1. Ti10V2Mo4N15 in I4/mmm: r²SCAN formation enthalpy -1.49 eV atom⁻¹
2. CuAl3O6 in P-1: r²SCAN modulus of elasticity in shear 145 GPa, elastic modulus (E) 363 GPa